When the point defect B(N) in zinc blende BN (charge +1, spin 1/2, about Cs symmetry, nucleus: B with 3 B at 1.60 to 1.73 Å, part of the defect and with the most spin) is calculated with r²SCAN on HSE06 geometries (remark: the ground state is unsure; in a test radical the isotropic part was over 25% off the all-electron value), the a_iso(¹¹B) is 36.9 MHz and the b(¹¹B) (A∥ = a + 2b) is 36.9 MHz.